DFT results

- AbA-BcB-CaC-AbA-BcB-CaC stacked 6-layer MoS2, stacking listed bottom to top, anions in uppercase: HSE06 on r2SCAN+rVV10 geometries (remark: not checked against measurements) calculated electronic band gap 1.37 eV
- gaseous SBr2, name: sulfur dibromide: CCSD(T)//ωB97X-D3(BJ) (remark: not checked against measurements) vertical IP 9.25 eV, vertical electron affinity (VEA) 0.85 eV, adiabatic electron affinity EA_ad 2.18 eV, anion VDE 3.52 eV
- amorphous In-Ga-Zn-O (In:Ga:Zn = 1:1:2), O atom (bonded to 2 Ga and 1 Zn; 3.52 Å from the defect) at interstitial H (charge +1; as a hydroxyl; nearest metals Zn at 2.2 Å, Zn at 2.5 Å, Zn at 2.5 Å, In at 2.7 Å and Zn at 3.1 Å): HSE06 on r2SCAN geometries (remark: such values missed their lab check; a learned potential made the glass) oxygen-17 quadrupolar coupling C_Q 4.66 MHz
- La3Cu4P4O2 (space group I4/mmm), DFT-r2SCAN optimised crystal structure: r2SCAN + Boltzmann transport with a constant mean free path (remark: this method missed its lab check; a component's sign depends on the scattering that is assumed; may not be converged; so anisotropic that a polycrystal's value can lie far from the mean) normal Hall coefficient at 295 K (low field along a, negative for n-type conduction) 14.1 ×10⁻¹⁰ m³/C, weak-field ordinary Hall constant at 295 K for a c-axis field (positive if hole-like) 3.83 ×10⁻¹⁰ m³/C, direction-averaged initial slope dρ_H/dB of the ordinary Hall resistivity at 295 K (negative if electron-like) 10.7 ×10⁻¹⁰ m³/C
- amorphous InGaZnO4, O atom (bonded to 1 In, 1 Ga and 1 Zn; 3.44 Å from the defect) at an O vacancy (charge +2; the missing O was bonded to 2 In and 2 Zn; nearest metals Zn at 2.2 Å, In at 2.3 Å, In at 2.4 Å, Zn at 2.5 Å and Zn at 3.4 Å): r²SCAN (remark: such values missed their lab check; a learned potential made the glass) oxygen-17 quadrupolar coupling C_Q 5.55 MHz, quadrupolar asymmetry parameter ηQ 0.88
- amorphous In-Ga-Zn-O (In:Ga:Zn = 3:2:1), O atom (bonded to 2 In and 1 Ga; 3.32 Å from the defect) at an O vacancy (charge +2; the missing O was bonded to 3 In and 1 Ga; nearest metals In at 2.1 Å, In at 2.5 Å, In at 2.5 Å, Ga at 2.8 Å and Ga at 3.7 Å): r²SCAN (remark: such values missed their lab check; a learned potential made the glass) oxygen-17 quadrupolar coupling C_Q 5.44 MHz, quadrupolar asymmetry parameter ηQ 0.62
- SiH3OC(CH3)(CHC(CH3)(O))(a) fragmentation to acac(a) + SiH3(a) on (111)-oriented NiSi2 with a terminating layer of Si, acac: acetylacetonate: r2SCAN+rVV10//rev-vdW-DF2 (remark: the same calculation in rev-vdW-DF2 missed its lab check) transition-state energy referenced to the vapor-phase reactant -0.97 eV
- hydroxylated rutile SnO2(110), with 4.7 terminal OH and 4.7 bridging OH per nm², reaction O-InMe2* + H2O → O-InMe(OH)* + CH4 (co-reactant's ligand exchange; following O-H* + InMe3 → O-InMe2* + CH4; the grafted In is bonded to one O and one OH of the surface), 1.29 nm² cell: transition-state theory on rev-vdW-DF2//r2SCAN+rVV10 (remark: r2SCAN+rVV10 missed its lab check on barriers; a lower path may exist; sensitive to the slab's thickness) log10 of the number of barrier crossings per second per free site from the gas at 1 Torr, 100 °C -2.9, log10 of the number of barrier crossings per second per free site from the gas at 1 Torr, 200 °C -1.7, log10 of the number of barrier crossings per second per free site from the gas at 1 Torr, 300 °C -1.0, log10 of the number of barrier crossings per second per free site from the gas at 1 Torr, 400 °C -0.4, log10 of the rate coefficient in s⁻¹ for crossing the barrier out of the adsorbed state at 100 °C -0.7, log10 of the rate coefficient in s⁻¹ for crossing the barrier out of the adsorbed state at 200 °C 2.3
- aqueous cleavage of the Si-N bond of Si(NH2)2F-NHSiH3 (a cluster model of silicon nitride) by NH2OH (by its O), 3 additional explicit water molecules, 1 M etchant, associative mechanism: r2SCAN-D4/SMD//B3LYP-D4 (remark: this method missed its lab check; the change with temperature is unreliable; probably overstates the barrier, as another protonated group would leave first; ωB97M-V's Si-N barriers are far below those from measured etch rates) log10 of the per-bond transition state theory rate in s⁻¹ at 80 °C in 1 M etchant 5.2
- clean (110) surface of tungsten, inhibitor layer of acetylacetone (enol) (bound by Hacac → C5H7O2* + ½ H2), 1.48 nm² supercell: RPBE//r2SCAN+rVV10 (remark: r2SCAN+rVV10 missed its lab check on layers' densities and losses; this form may be reached only by further steps) incremental reaction energy per molecule from 0 to 0.7 molecules per nm² -1.22 eV, incremental reaction energy per molecule from 0.7 to 1.3 molecules per nm² -1.09 eV, incremental reaction energy per molecule from 1.3 to 2 molecules per nm² -1.21 eV, incremental reaction energy per molecule from 2 to 2.7 molecules per nm² 0.33 eV, incremental reaction energy per molecule from 2.7 to 3.4 molecules per nm² 1.77 eV
- a-Al2O3/a-In3GaZn2O8 stack, Al atom (bonded to 5 O at 1.83 to 1.89 Å; 2.6 Å from the defect's centre; 4.9 Å into the amorphous Al2O3 from the interface) at interstitial H (charge +1; 4.1 Å into the amorphous Al2O3 from the interface) in a stack: PBEsol ΔSCF on HSE06 geometries (remark: atoms' shifts narrowly missed their lab check; one small model of the interface; includes a wider rearrangement of the stack; the frozen core made Al's shifts 12% off in test molecules) XPS binding-energy shift of Al 2p from the same atom's defect-free value 0.50 eV, ΔEB^initial(Al 2p) vs. the same atom without the defect 0.50 eV, Al 2p chemical shift due to final-state effects, relative to the same atom in the defect-free system 0.00 eV
- Si(110), with one H on each top Si atom, after adsorbing 4.8 HCl per nm², removal of one surface atom as SiCl4(g), 1.25 nm² cell: RPBE//r2SCAN+rVV10 (remark: not checked against measurements; a rebuilt layer, which a real surface needn't reach; an upper bound) removal energy at the easiest site found, with any ligands taken from the surface 1.04 eV
- a-GaZnO (Ga:Zn = 5:1), O atom (of those within 4 Å) whose 1s level changes most at interstitial H (charge -1): LAK on r2SCAN geometries (remark: such values missed their lab check; a learned potential made the glass; some sites include a lasting rearrangement of the glass; most sites probably have a lower form) absolute value of C_Q(¹⁷O), averaged over 8 sites 4.74 MHz, ¹⁷O NMR quadrupolar coupling magnitude abs(C_Q), lowest of 8 sites 2.70 MHz, maximum absolute nuclear quadrupole coupling constant C_Q of oxygen-17 among 8 sites 5.64 MHz, standard deviation (1σ) of the magnitude of the ¹⁷O quadrupolar coupling constant C_Q over 8 sites 0.92 MHz, site-averaged magnitude of C_Q for ¹⁷O coordinated to 2 Ga and 1 Zn (3 sites) 4.28 MHz, size of the quadrupole coupling C_Q of ¹⁷O (mean over the 5 sites where it's bonded to 3 Ga) 5.01 MHz
- m-HfO2, interstitial Cu atom (Cu_i), total magnetization (μB): 0 for q = +1, 1 for q = 0: HISS (remark: one charge is never the lowest (negative U); from an extrapolated curve; such values missed their lab check) reorganization energy in charge state 0, from the optimized geometry of charge state +1 1.11 eV, mean number of phonons emitted (Huang–Rhys factor) on relaxing in charge state 0 from the charge +1 geometry 32
- single Bi atom on freestanding monolayer 1H-TaS2 with an O_S substitutional defect in the upper face: r2SCAN+rVV10 on rev-vdW-DF2 geometries (remark: this method missed its lab check; noisy, as this method makes the sheet falsely magnetic; a site away from the opening is lower) depth of the deepest binding site below the free-atom energy (positive if bound) 1.75 eV, energy at the most stable site relative to an adatom on the pristine sheet -0.12 eV
- the gas-phase reaction InMe2(OiPr) + H2O → InMe(OH)(OiPr) + CH4: ωB97M(2)//PBE0-D3(BJ) (remark: not checked against measurements) 298 K reaction enthalpy -55.8 kJ mol⁻¹